Computed values

Task: estimate the ωB97M-V/SMD//B3LYP-D4 with no outer waters result for [Ce(C3H5O3)(H2O)7]²⁺(aq) (tricapped trigonal prismatic, doublet, ligand bound by 1 alcohol OH and 1 carboxyl O, protonated at coordinated alcohol O; ligand, in any protonation state: L-lactate).
Answer: highest occupied molecular orbital (HOMO) energy -8.986 eV, LUMO energy level (E_LUMO, potentially a diffuse state) 0.276 eV, gas-to-solution transfer energy (continuum solvent model) -991.3 kJ mol⁻¹ and dipole moment about the center of mass 18.82 D

Q: What does ωB97M-V/SMD//B3LYP-D4 with no outer waters give for [Co(NO3)(OH)(H2O)4]+ in aqueous media (octahedral, singlet, ligand bound by 1 O; ligand, in any protonation state: nitrate) (remark: a closed shell was kept, though an open one is lower)?
A: The highest occupied molecular orbital (HOMO) energy is -10.673 eV, the LUMO energy level (E_LUMO, potentially a diffuse state) is -0.711 eV, the gas-to-solution transfer energy (continuum solvent model) is -419.2 kJ mol⁻¹ and the dipole moment about the center of mass is 17.57 D.

Task: estimate the ωB97M-V/SMD//B3LYP-D4 with no outer waters result for aqueous [Zn(C6H15NO3)(H2O)2]²⁺ (distorted octahedral, singlet, ligand bound by 3 alcohol OH and 1 amine N, protonated at coordinated alcohol O ×3; ligand, in any protonation state: triethanolamine).
Answer: highest occupied molecular orbital (HOMO) energy -10.072 eV, LUMO energy level (E_LUMO, potentially a diffuse state) 0.339 eV, gas-to-solution transfer energy (continuum solvent model) -796.3 kJ mol⁻¹ and dipole moment about the center of mass 6.63 D

Q: What does ωB97M-V/SMD//B3LYP-D4 with no outer waters give for [Co(C2H3O2)3(H2O)3]⁻ in aqueous solution (octahedral, quartet, ligand bound by 3 carboxyl O; ligand, in any protonation state: acetate)?
A: The highest occupied molecular orbital (HOMO) energy is -9.360 eV, the LUMO energy level (E_LUMO, potentially a diffuse state) is 0.803 eV, the gas-to-solution transfer energy (continuum solvent model) is -258.4 kJ mol⁻¹ and the dipole moment about the center of mass is 2.96 D.